Task: estimate the harmonic transition-state theory on optB88-vdW//rev-vdW-DF2 result for RuO3* → RuO2* + O* on Ru(0001) already carrying 7.9 × 10¹⁴ CO/cm² (slab cell with a surface area of 1.02 nm²) (remark: the same calculation in rev-vdW-DF2 missed its lab check on clean surfaces' barriers; any barrier to entering the layer is left out).
Answer: decadic logarithm of the reactive sticking coefficient at 300 °C in the absence of blocking by the layer 0.0

Task: estimate the harmonic transition-state theory on RPBE//rev-vdW-DF2 result for N2H4* → NH2NH* + H* on Ir(111) precovered with 7.8 F/nm² (slab cell with a surface area of 1.03 nm²) (remark: the barrier may be too high, as the path starts above the reactants' lowest state; any barrier to entering the layer is left out).
Answer: decadic logarithm of the reactive sticking coefficient at 300 °C in the absence of blocking by the layer 0.0

Q: What does harmonic transition-state theory on RPBE//rev-vdW-DF2 give for SiH4* → SiH3* + H* on Mo(110) precovered with 10.7 O/nm² (slab cell with a surface area of 1.12 nm²) (remark: the layer has a lower arrangement that the search missed; any barrier to entering the layer is left out)?
A: The decadic logarithm of the reactive sticking coefficient at 300 °C in the absence of blocking by the layer is -8.1.

Task: estimate the harmonic transition-state theory on r²SCAN+rVV10//rev-vdW-DF2 result for the reaction Ni(iPr-amd)2* → Ni(iPr-amd)* + iPr-amd* on Al/Ni-terminated NiAl(110) precovered with 0.6 iPr-amd per nm² (1.64 nm² cell, iPr-amd: N,N'-diisopropylacetamidinate) (remark: the same calculation in rev-vdW-DF2 missed its lab check on clean surfaces' barriers; the barrier may be far too high, as the top wasn't joined to the reactant; any barrier to entering the layer is left out; no saddle, as the path falls straight to the products; may be too fast, as any rise to the separated fragments isn't counted).
Answer: decadic logarithm of the reactive sticking coefficient at 300 °C in the absence of blocking by the layer -0.3

Q: What does harmonic transition-state theory on RPBE//rev-vdW-DF2 give for the reaction HCl* → Cl* + H* on Si-terminated tetragonal MoSi2(112) precovered with 8.1 Cl per nm² (slab cell with a surface area of 1.24 nm²) (remark: the layer has a lower arrangement that the search missed; the surface itself rearranges; counts from the reactant's rearranged layer; the top may be too high, as its layer is in a higher form than the reactant's; may include a further rebuilding of the surface)?
A: The decadic logarithm of the reactive sticking coefficient at 300 °C in the absence of blocking by the layer is -16.9.

Q: What does harmonic transition-state theory on r²SCAN+rVV10//rev-vdW-DF2 give for the reaction SiH4* → SiH3* + H* on Si-terminated C54-TiSi2(111) precovered with 7.3 Cl per nm² (1.36 nm² cell) (remark: the same calculation in rev-vdW-DF2 missed its lab check on clean surfaces' barriers; the layer has a lower arrangement that the search missed; the surface itself rearranges; counts from the reactant's rearranged layer; the top may be too high, as its layer is in a higher form than the reactant's; may include a further rebuilding of the surface; any barrier to entering the layer is left out)?
A: The decadic logarithm of the reactive sticking coefficient at 300 °C in the absence of blocking by the layer is -5.9.

Task: estimate the harmonic transition-state theory on RPBE//rev-vdW-DF2 result for the reaction Rh(cod)(Cp)* → Rh(cyclo[CH2CH2CHCHCH2CHCHCH])(Cp)* + H* on Rh(111) precovered with 7.6 O per nm² (1.57 nm² cell, cod: 1,5-cyclooctadiene) (remark: the layer rearranges into a higher form than its reference, and a lower one may exist; the search may have missed a lower arrangement of the layer; any barrier to entering the layer is left out; may be too fast, as any rise to the separated fragments isn't counted).
Answer: decadic logarithm of the reactive sticking coefficient at 300 °C in the absence of blocking by the layer -11.9

Task: estimate the harmonic transition-state theory on rev-vdW-DF2 result for dissociation of I from adsorbed SiI3OC(CH3)(CHC(CH3)(O)), leaving SiI2OC(CH3)(CHC(CH3)(O))* with I* also adsorbed, on the Co/Si-terminated (100) facet of CoSi (remark: this method missed its lab check on barriers).
Answer: log10 of the reactive sticking probability at 300 °C 0.0

Q: What does harmonic transition-state theory on rev-vdW-DF2 give for the reaction CuCl* → Cu* + Cl* on Al-terminated θ-CuAl2(001) precovered with 4.1 CH3 per nm² (1.46 nm² cell) (remark: this method missed its lab check on clean surfaces' barriers; the surface itself rearranges; no saddle, as the path falls straight to the products)?
A: The decadic logarithm of the reactive sticking coefficient at 300 °C in the absence of blocking by the layer is 0.0.

Task: estimate the harmonic transition-state theory on r²SCAN+rVV10//rev-vdW-DF2 result for the reaction AlH2F* → AlHF* + H* on Al/Ir-terminated IrAl(110) (remark: the same calculation in rev-vdW-DF2 missed its lab check on barriers).
Answer: log10 of the reactive sticking probability at 300 °C 0.0